DFT results

Compound  Symmetry  Case  Theory  Remark  Elastic Debye temperature [K]
rhombohedral Bi6TeO12  #148  -  PBEsol  -  245.0
orthorhombic ordered In0.25Al0.75As0.25Sb0.75  #25  -  MACE-MPA-0 (machine-learned potential)  -  247.3
MoIrAu  P21/m  -  PBEsol  -  322.7
trigonal Li3AcAs2 (lithium actinium arsenide)  #164  -  PBEsol  -  320.9
Nb2Ag  Cmmm  -  PBEsol  -  305.0
tetragonal intermetallic Ta2CrCo  #123  -  r²SCAN  -  326.6
tetragonal intermetallic Mn5Ga2Sn  #119  -  PET-OMat-S (machine-learned potential)  not the ground state  384.3
Sc2PSe  Pmmn  -  r²SCAN  -  474.3
tetragonal MgNa2SiS4  #121  lattice parameters set to Na2MgGeS4 values  PBEsol  -  301.1
orthorhombic intermetallic PtCu5  #65  under an applied pressure of 5 GPa  r²SCAN  -  346.5
orthorhombic intermetallic ZrCoGa2  #63  -  PBEsol  -  413.3
cubic intermetallic TiFe4Ir  #216  -  r²SCAN  doubtful  424.8
triclinic intermetallic Ti2Nb4Ni9  #2  -  MACE-MPA-0 (machine-learned potential)  -  372.4
hexagonal CsScTe2 (cesium scandium telluride)  #194  -  r²SCAN  -  193.6
orthorhombic PbZn2O3 (lead zinc oxide)  #71  lattice parameters set to BaZn2O3 values  HSE06  -  315.4
orthorhombic W2TaBC  #26  -  PBEsol  -  398.6
tetragonal La2Ni3MnSi4 (lanthanum nickel manganese silicide)  #115  lattice parameters set to La2Ni3MnGe4 values  PBEsol  -  385.7
RbPH  P1  -  PBEsol  -  137.1
B2 RuTi  #221  -  r²SCAN  doubtful  507.6
Rb2O  Pnma  -  PBEsol  -  169.8
monoclinic Ti3C2O  #12  -  PBEsol  -  892.8
rhombohedral intermetallic PtAl  #166  lattice parameters set to PtCu values  r²SCAN  -  383.6
hexagonal tungsten mononitride  #186  -  PET-OMAD-S (machine-learned potential)  -  415.0
tetragonal TiNbSb (titanium niobium antimonide)  #129  -  PET-OMat-S (machine-learned potential)  -  371.6